Simulation summary

We ran DFT (PBEsol) on the (11-20) CsMnInCl6 surface [P312, No. 149] (13.1 Å thick) and found that its largest local magnetic moment (spin contribution) is 4.426 Bohr magnetons.
We ran B3LYP on W2Mo2S5Se3 [Cm, No. 8] and found that its theoretical widest DOS gap near the Fermi level E_F is 1.623 eV and its theoretical E_gap (HOMO-LUMO) is 1.623 eV.
When Be6SeS5 [P31m, No. 157] is calculated with PET-OMat-S+D3(BJ) (machine-learned potential), the bulk modulus B_0 is 38 GPa.
When the (11-20) C40 titanium disilicide surface (8.6 Å thick) is calculated with vdW-DF2, the electronic density of states near the Fermi level (within about 0.2 eV) is 0.562 states/eV per atom.
We ran MACE-MPA-0 (machine-learned potential) on a V_Se (q = 0) center (site 2 of 2) in PbCd3S3Se [Cm, No. 8] (relative to the pure elements, supercell of 32 atoms) and found that its ΔE_f is 1.90 eV.
We ran DFT (PBEsol) on Al substituting for Zn (next to 1 Se and 3 Te) in MgZn3Se2Te2 [P3m1] (1 in 12) and found that its ΔE_sub is 0.88 eV.
When the (11-20) HgZnS2 surface [R3m, No. 160] (4.0 Å thick) is calculated with r2SCAN meta-GGA, the ionization potential is 6.12 eV.
We ran TASK on InGa2BP4 [R3m, No. 160] and found that its theoretical widest DOS gap near the Fermi level E_F is 0.619 eV and its theoretical E_gap (HOMO-LUMO) is 0.619 eV.
When a Ti_V center in CoVO4 [C2/m, No. 12] (substituted fraction x = 1/6) is calculated with r2SCAN meta-GGA, the lattice parameter along the a axis is 11.65 Å, the lattice constant b is 3.676 Å, the cell length c is 6.248 Å, the mean dopant-site bond length (CN = 2) is 1.769 Å and the volumetric strain based on volume per atom is 0.704 %.
We ran r2SCAN meta-GGA on a C_N center (site 2 of 8) in InAl3N4 [Pm, No. 6] (substituted fraction x = 1/16) and found that its lattice parameter along the a axis is 7.564 Å, its lattice constant b is 3.220 Å, its cell length c is 7.679 Å, its mean dopant-site bond length (CN = 4) is 2.046 Å and its volumetric strain based on volume per atom is 1.028 %.
When a Li_Zn center in SrAu3Zn2 [P6/mmm, No. 191] (8.33% Li doping) is calculated with r2SCAN meta-GGA, the electronic density of states near the Fermi level (within about 0.4 eV) is 0.369 states/eV per atom.
We ran r2SCAN meta-GGA on La substituting for Hf in Hf4Co7Ge6 [Im-3m] (1 in 8) and found that its lattice parameter along the a axis is 7.852 Å, its mean dopant-site bond length (CN = 12) is 2.891 Å and its volumetric strain based on volume per atom is 2.831 %.